At the PBEsol level, GaBP2 (P3m1) shows a bulk modulus of 112 GPa. At the r2SCAN level, a neutral Si vacancy (site 2 of 2) in GeSi3O8 (P2/m) (48-atom cell) (remark: doubtful: the moment doesn't fit the electron count, so bands are partly filled on this k-mesh) shows a net spin moment of the cell of 3.88 μB and a largest spin moment on one atom of 0.374 μB. At the SevenNet-0 (machine-learned potential) level, the (010) surface plane of In4AlP3Sb2 (R3m) (8.6 Å film) shows a surface energy of 0.4 J/m². At the HSE06@PBE level, a 2D sheet of MoSeTe (P-3m1) (1 layer) shows a calculated smallest direct gap of 1.961 eV. According to LDA, CuTe (Fm-3m) has a calculated band gap of 0.0 eV. At the PBEsol level, N substituting for O in HAlO2 (Pa-3) (1 in 16) shows a substitution energy of 5.4 eV. At the PET-MAD-S 1.6 (machine-learned potential) level, the (11-20) surface of PbSnSTe (R3m) (4.4 Å film) shows a surface energy of 0.2 J/m². At the PBE level, Ge2SiN4 (P2_1/m) shows a lattice constant a of 7.944 Å, a lattice constant b of 3.047 Å, a lattice constant c of 7.975 Å, a density of 4.537 g/cm³, a mean distance to the nearest neighbour of 1.789 Å and a β of the conventional cell of 119.6 °. According to r2SCAN, the (100) surface plane of CaPd2Ge2 (I4/mmm) (6.4 Å film) has a work function of 3.9 eV. According to optB88-vdW, LaTh2Ir3Cd3 (Amm2) has a density of states within about 0.4 eV of the Fermi level of 0.661 states/eV per atom. According to LDA, the (010) surface of SnSi2Ge3 (Imm2) (12.1 Å film, hydrogen-capped) has an electron affinity of 3.4 eV. According to PBEsol, In3GaAl4 (Pm) (remark: doubtful: the cell and its end members may not have kept one structure) has an energy of mixing from GaAl and InAl in the Pm structure of 9.373 meV/atom. According to r2SCAN, the (010) surface plane of gallium-I (3.9 Å film) (remark: doubtful: it includes the strain energy of another functional's geometry) has a surface energy of 0.7 J/m². Measurements on Ga (Cmce) find a mean surface energy of 0.767 J/m² (283 to 293 K). According to PBE, the (010) surface of HfSnO4 (Cmmm) (13.7 Å film) has a calculated smallest direct gap of 1.922 eV. At the PBE level, a neutral N-site vacancy (next to 3 Si) in GeSi5N8 (I-4) (28-atom cell) shows a mean outward shift of the defect site's first shell of neighbours of -0.047 Å and a largest shift of a host atom of 0.172 Å. At the r2SCAN level, a 2D sheet of SnMoS2Se2 (Cm) (2 layers) (remark: doubtful: the k-mesh, or the interpolation on it, may be too coarse) shows a density of states within about 0.2 eV of the Fermi level of 0.274 states/eV per atom.